DFT results

Crystal & Space group & Case & Method & Average outward movement of the atoms coordinating the defect site [angstrom] & Maximum atomic displacement in the host lattice [angstrom] \\
\hline
Hf4SSe6Te & Pm & neutral Se vacancy (site 1 of 6), 24-atom cell & PBE+D3(BJ) & 0.064 & 0.090 \\
GeHf$_5$N$_8$ & No. 6 & V$_{\mathrm{N}}^{0}$ (site 8 of 8), 28-atom supercell & GGA-PBEsol & 0.013 & 0.133 \\